Simulation summary

According to r2SCAN+rVV10, Sc5Te7 [P21/m] has a shear modulus of 26 GPa and a Young's modulus of 64 GPa. According to r²SCAN, Y6O6(CN2)2Se [P-3m1] has a shear modulus of 31 GPa and a Young's modulus of 87 GPa. According to r²SCAN, TiVMnFe [F-43m] has a shear modulus of 59 GPa and a Young's modulus of 144 GPa. At the r²SCAN level, Ti14W4B4C17 [P-3m1] shows a shear modulus of 203 GPa and a Young's modulus of 492 GPa. At the r2SCAN+rVV10 level, Na5WSbSe8 [Pnc2] shows a shear modulus of 8 GPa and a Young's modulus of 21 GPa. According to r²SCAN, AuHf4Te8 [P-3m1] has a shear modulus of 17 GPa and a Young's modulus of 45 GPa. At the r2SCAN+rVV10 level, Ag2SiS3 [Cc] shows a shear modulus of 19 GPa and a Young's modulus of 50 GPa. At the r²SCAN level, YAlSb [P4/nmm] shows a shear modulus of 25 GPa and a Young's modulus of 65 GPa. According to r2SCAN+rVV10, CsPr3CTe3 [P63/m] has a shear modulus of 8 GPa and a Young's modulus of 20 GPa. According to r²SCAN, HfNi10ZnAl8 [I4/m] has a shear modulus of 73 GPa and a Young's modulus of 193 GPa. At the r2SCAN+U level, AgFeW2O8 [P2/c] shows a shear modulus of 43 GPa and a Young's modulus of 115 GPa. At the r²SCAN level, Cr11FeSi24 [C222] shows a shear modulus of 166 GPa and a Young's modulus of 394 GPa. At the r²SCAN level, NbPd2Pt [I4/mmm] shows a shear modulus of 93 GPa and a Young's modulus of 247 GPa. According to r²SCAN, Cs8RaTi2O9 [P1] has a shear modulus of 7 GPa and a Young's modulus of 19 GPa. At the r²SCAN level, AgInGeS4 [I-4] shows a shear modulus of 14 GPa and a Young's modulus of 37 GPa. According to r²SCAN, MgHfGe3O9 [R-3] has a shear modulus of 122 GPa and a Young's modulus of 308 GPa.